{"formula": "omega-phase Ti", "case": "at 12 GPa", "xc": "LAK", "remark": "doubtful: the average over energy may be far from the value at the Fermi level itself, and can even change the other way", "density of states within about 0.2 eV of the Fermi level [states/eV per atom]": 0.656}
{"formula": "NiCuAl", "sg": "I4mm", "xc": "r2SCAN meta-GGA", "density of states within about 0.2 eV of the Fermi level [states/eV per atom]": 0.436, "mean Fermi velocity [10⁵ m/s]": 6.671, "Drude plasma energy (mean over directions) [eV]": 6.956, "Drude plasma energy (in the basal plane) [eV]": 6.949, "Drude plasma energy (along c) [eV]": 6.969, "resistivity times mean free path, ρλ (mean over directions) [10⁻¹⁶ Ω m²]": 7.408}
{"formula": "cubic ReO3", "sg": "Pm-3m", "xc": "GGA-PBE", "remark": "doubtful", "density of states within about 0.2 eV of the Fermi level [states/eV per atom]": 0.216}
{"formula": "diamond-cubic Ge", "sg": "Fd-3m", "case": "at 1 GPa", "xc": "GFN1-xTB (tight binding)", "density of states within about 0.2 eV of the Fermi level [states/eV per atom]": 0.026}
{"formula": "VNbCN", "sg": "Pmm2", "xc": "GGA-PBE", "density of states within about 0.2 eV of the Fermi level [states/eV per atom]": 0.730, "mean Fermi velocity [10⁵ m/s]": 2.599}
{"formula": "WTaCSi", "sg": "P3m1", "case": "on the lattice of WMoCSi", "xc": "GGA-PBEsol", "density of states within about 0.2 eV of the Fermi level [states/eV per atom]": 0.620, "mean Fermi velocity [10⁵ m/s]": 2.953, "Drude plasma energy (mean over directions) [eV]": 3.806, "Drude plasma energy (in the basal plane) [eV]": 3.635, "Drude plasma energy (along c) [eV]": 4.128, "resistivity times mean free path, ρλ (mean over directions) [10⁻¹⁶ Ω m²]": 11.49}
{"formula": "WSiC2", "sg": "P-4m2", "xc": "GGA-PBEsol", "density of states within about 0.2 eV of the Fermi level [states/eV per atom]": 0.669, "mean Fermi velocity [10⁵ m/s]": 4.112, "shear modulus (Hill average) [GPa]": 73.13, "Young's modulus (Hill average) [GPa]": 197.7, "elastic constant C11 [GPa]": 350.0, "elastic constant C12 [GPa]": 118.5}
{"formula": "AlZrC2", "sg": "R-3m", "xc": "GGA-PBE", "density of states within about 0.2 eV of the Fermi level [states/eV per atom]": 0.590, "mean Fermi velocity [10⁵ m/s]": 4.374}